DFT results

Task: estimate the r2SCAN+rVV10 result for a (001)-oriented surface of triclinic ordered Ta0.5Nb0.5ON in P-1, #2.
Answer: γ_surf 1.94 J/m2

Q: What does r2SCAN+rVV10 give for a (110)-oriented surface of monoclinic WSiO5 in Cc, #9?
A: The γ_surf is 1.34 J/m2.

Q: What does r2SCAN give for a (102)-oriented surface of orthorhombic BaNiSi in Pnma, #62 (spin polarization neglected)?
A: The γ_surf is 0.75 J/m2.

Task: estimate the r2SCAN result for a (001)-oriented surface of tetragonal Ca2Sc2Ru3H2 in I4/mmm, #139.
Answer: γ_surf 0.27 J/m2

Q: What does r2SCAN give for a (01-18)-oriented surface of rhombohedral Hf4CP in R3m, #160?
A: The γ_surf is 1.83 J/m2.

Q: What does r2SCAN give for a (21-31)-oriented surface of epsilon-W2C?
A: The γ_surf is 2.96 J/m2.

Q: What does PBE give for a (110)-oriented surface of L21 ScAg2In?
A: The γ_surf is 1.04 J/m2.

Q: What does r2SCAN give for the (110) surface of BaTh3Au2 in P4/mmm?
A: The γ_surf is 0.92 J/m2.

Task: estimate the PBE result for a (001)-oriented surface of tetragonal CaAu in I41/amd, #141.
Answer: γ_surf 0.55 J/m2

Task: estimate the PBE result for the (331) surface of Li2PtAl in F-43m.
Answer: γ_surf 0.99 J/m2

Q: What does r2SCAN+rVV10 give for a (110)-oriented surface of cubic BaPb3 in Pm-3m, #221?
A: The γ_surf is 0.55 J/m2.

Task: estimate the r2SCAN+rVV10 result for a (107)-oriented surface of tetragonal Li2Ce4N4S3 in I4/mmm, #139.
Answer: γ_surf 0.93 J/m2

Task: estimate the PBE result for a (10-11)-oriented surface of hexagonal AcSi2 in P6/mmm, #191.
Answer: γ_surf 0.64 J/m2

Task: estimate the r2SCAN result for a (310)-oriented surface of wakefieldite-(Nd) (NdVO4).
Answer: γ_surf 0.75 J/m2

Q: What does r2SCAN give for a (101)-oriented surface of tetragonal LiAl2PN4 in I-42m, #121 (differently terminated) (remark: may be polar)?
A: The γ_surf is 2.70 J/m2.

Task: estimate the r2SCAN+rVV10 result for a (0001)-oriented surface of hexagonal Ba3NiSi in P-6m2, #187.
Answer: γ_surf 0.36 J/m2

Q: What does r2SCAN+rVV10 give for a (121)-oriented surface of tetragonal La4Lu in I4/m, #87?
A: The γ_surf is 0.94 J/m2.

Q: What does r2SCAN+rVV10 give for a (100)-oriented surface of monoclinic RuAsTe in P21/c, #14?
A: The γ_surf is 1.11 J/m2.

Q: What does PBE give for a (110)-oriented surface of cubic Th3Sn in Pm-3m, #221?
A: The γ_surf is 1.17 J/m2.

Task: estimate the r2SCAN result for the (001) surface of Ca2Ni6In in I41/amd (another cut).
Answer: γ_surf 1.30 J/m2

Task: estimate the PBE result for the (100) surface of VW in P4/nmm.
Answer: γ_surf 3.37 J/m2

Task: estimate the r2SCAN+rVV10 result for a (10-10)-oriented surface of hexagonal CuSbTe2 in P63mc, #186.
Answer: γ_surf 0.38 J/m2

Task: estimate the r2SCAN result for a (101)-oriented surface of tetragonal Pt5AuSn2 in I4mm, #107.
Answer: γ_surf 1.15 J/m2

Task: estimate the r2SCAN result for a (112)-oriented surface of tetragonal LaNi2B2C in I4/mmm, #139 (spin polarization neglected).
Answer: γ_surf 1.31 J/m2